formula	symmetry	theory	result
Na2BCl5	Cm	r²SCAN+rVV10	shortest B–Cl bond length 1.74 Å; shortest Na–Cl bond length 2.71 Å
La2Ni4GaSi	P-3m1	DFT-r2SCAN	width of the energy range where the principal components of Re ε differ in sign 0.00 eV; average interband ε₂ between 800 and 2500 nm 27
RbInAl2Cl8	R-3	r²SCAN+rVV10	energy separation ΔE to the next valence band 1.00 eV
Ba3SnTe4	P4/mmm	r²SCAN+rVV10	formation energy relative to the convex hull 59 meV/atom; cohesive energy 4.12 eV atom⁻¹; crystallographic density D_x 5.32 g/cm3; DFT+SOC formation energy -1.589 eV atom⁻¹
C14H8Cl2FeN5S2	P-1	r²SCAN+rVV10	electric field gradient V_zz at Fe 2.24 ×10²¹ V/m²; asymmetry parameter η of the Fe EFG tensor 0.11
N₃PaSr₂	Fddd, No. 70	DFT-r2SCAN	formation energy relative to the convex hull 0.0 meV/atom; cohesive energy 5.55 eV atom⁻¹; crystallographic density D_x 7.17 g/cm3; DFT+SOC formation energy -1.513 eV atom⁻¹
GaMgSn₂Sr	I-4m2, No. 119	DFT-r2SCAN	N_4d(E_F) of Sr in states/(eV·Sr atom) 0.24; N_4s(E_F) of Ga in states/(eV·Ga atom) 0.11; N_4p(E_F) of Ga in states/(eV·Ga atom) 0.21; N_5s(E_F) of Sn in states/(eV·Sn atom) 0.053; N_5p(E_F) of Sn in states/(eV·Sn atom) 0.44
Ba₂Bi₂Y	Ibam, No. 72	r²SCAN+rVV10	mean atomic volume 42.6 Å3/atom